The reaction N(surface) + 3 HF(g) → 3 F(surface) + NH3(g) on AlN(10-10), initially unterminated, after 2.2 N/nm² were exchanged for 3 F each (in-plane supercell area: 0.93 nm2) was studied in r2SCAN+rVV10 (remark: not checked against measurements), where its mean energy of reaction for building up this coverage from zero equals -6.65 eV and its average reaction energy from 1.1 per nm² to this coverage equals -6.23 eV.
A pair made of a Sn substitutional and a Fe interstitial in diamond cubic elemental silicon [Fd-3m] (charge +1, spin 3/2, about C2v symmetry, nucleus: Sn with 4 Si at 2.53 to 2.61 Å and 1 Fe at 2.76 Å, part of the defect, 2.76 Å from the atom with the most spin) was studied in PBEsol on HSE06 geometries, where its N↑ − N↓ in the atom's Voronoi cell equals 0.051 electrons.
the gas-phase reaction between ScBr3 and atomic H yielding ScBr2 and HBr by abstraction was studied in PBE0-D3(BJ)//ωB97X-D3(BJ) (remark: the same calculation in ωB97M-V missed its lab check on transition metals' reaction enthalpies), where its reaction enthalpy ΔH_r (298 K) equals 68.6 kJ mol⁻¹.
Within PBEsol on rescaled r2SCAN geometries, a free-standing 0.63 nm thick (110) film of RuAl (ruthenium monoaluminide) [Pm-3m] (3 atomic planes, ordered array of 7.9 F adatoms per nm² on the upper surface, at 300 K, current flow in the [1-10] direction) (remark: not checked against measurements) is found to have a ballistic conductance normalised to width of 5.48 G₀/nm, a specific ballistic conductance G_b/A of 0.673 ×10¹⁵ S/m², a (G_bal/A)/(G_bal/A)_bulk of 0.491, a fraction of bulk conductivity at the same constant scattering time of 0.257 and a ballistic conductance relative to the clean film along the same crystal direction of 0.738.
V_O near the a-Al2O3/a-InGa3Zn2O8 interface (0.8 Å into the amorphous InGa3Zn2O8 from interface 2, total charge +2, reaction: H in the O vacancy + H on a nearby anion → the vacancy + H2) was studied in HISS + transition-state theory with a kT/h prefactor (remark: one path at one site in one model; the reactants have a lower arrangement; not checked against measurements), where its log10(k_f/s⁻¹) with zero-point energy correction at 125 °C equals 5.5 and its log10(k_f/s⁻¹) with zero-point energy correction at 400 °C equals 8.8.
A Be-for-Al substitution in alpha-aluminium oxide (net charge +1, near-C3 geometry, strictly C1) was studied in RPBE at r2SCAN's lattice, where its ⟨d(Be–O)⟩ over 3 O neighbors of the defect Be equals 1.589 Å.
One H2O molecule in a-Ta3N5 was studied in rev-vdW-DF2 on r2SCAN+rVV10 geometries (remark: not checked against measurements; a learned potential made the glass; for the intact gas, which may also react with the glass), where its solution energy at the most stable site (relative to the free gas, negative if bound, median of 5 cells) equals -0.52 eV.
the gas-phase dissociative electron attachment e⁻ + PH2 → PH⁻ + H was studied in PBE0-D3(BJ)//ωB97X-D3(BJ) (remark: not checked against measurements), where its thermodynamic threshold energy at 0 K equals 2.24 eV.
Within HSE06, low-density a-InGaZnO4 (5.24 g/cm³) with interstitial H (mean over 4 sites with 2 In around the hydroxyl's O) (remark: a learned potential made the glass; not checked against measurements) is found to have a minimum single-hop proton migration barrier to another O, q = +1 of 0.57 eV.
Within HSE06, an Au-for-C substitution in 3C-carborundum [F-43m] is found to have an Au–Si nearest-neighbour bond length for charge +3 of 2.32 Å, a displacement of Au from the lattice site in charge state +3 of 0.01 Å, an Au–Si nearest-neighbour bond length for charge +2 of 2.29 Å, a displacement of Au from the lattice site in charge state +2 of 0.14 Å, an Au–Si nearest-neighbour bond length for charge +1 of 2.29 Å and a displacement of Au from the lattice site in charge state +1 of 0.29 Å.
Within PBEsol on r2SCAN geometries, an interstitial Zn atom in organosilicate glass (SiCOH) with 25% CH2 bridges (charge 0 e, most stable site in each amorphous cell, cell-averaged) (remark: not checked against measurements; the glass is a bond-switching model) is found to have a formation energy in the Zn-rich limit (bulk Zn reference) of 1.41 eV and a solution energy relative to an isolated Zn atom of -0.17 eV.
A Si-for-Sb substitution in antimonselite (antimony(III) selenide) (Wyckoff 4c, CN = 5 (Se), d_avg = 2.84 Å) was studied in r2SCAN+rVV10 with HSE06 band edges (remark: a lower state may be missing; this method missed its lab check on levels), where its ZPL energy for hole capture by the -1 charge state equals 0.83 eV, its Franck–Condon shift for hole capture at charge -1 equals 0.45 eV, its mean phonon energy ħω for hole capture at q = -1 equals 21 meV, its lower limit on the Huang–Rhys factor for hole capture by a center of charge -1 equals 21.6, its ΔE_b (classical, nonradiative hole capture, q = -1) equals 0.08 eV and its full width at half maximum of the emission band at room temperature for hole capture at charge -1 equals 0.37 eV.